Computed values

Compound	Space group	Functional	Effective mass of electrons [m_0]
MgHgP2S6	R3	r2SCAN+rVV10	0.39
Sn6SiO8	F-43m	r2SCAN+rVV10	0.48
GeCl2	P21/c	r²SCAN	0.56
MgSbAsO6	No. 149	r²SCAN	0.36
Ag2PdO2	Immm	r²SCAN	0.56
chalcopyrite silver indium sulfide	No. 122	r²SCAN	0.15
InPS4	I-4	r²SCAN	0.50
Ga2LaI5	No. 11	r2SCAN+rVV10	2.98
Ga4MgN4	No. 160	r²SCAN	0.19
Zn3LiSbSe2	No. 44	r²SCAN	0.12
wolframite-type scandium tantalate	No. 13	r²SCAN	2.37
NaCuZrSe3	Pnma	r²SCAN	0.98
ScCuTe2	No. 186	GGA-PBE	0.76
Ba3BO3P	No. 194	r²SCAN	1.04
triclinic niobium trisulfide	-	r2SCAN+rVV10	0.61
FeGaAs2	I-42d	r²SCAN	1.21